r2SCAN+rVV10 predicts that NiAs-type CrSe (P63/mmc) (remark: not the ground state) has a magnetization M of 2.00 Bohr magnetons per atom.
r²SCAN gives Al4CuO8Sc (R3m) an E_f of -2.96 eV atom⁻¹.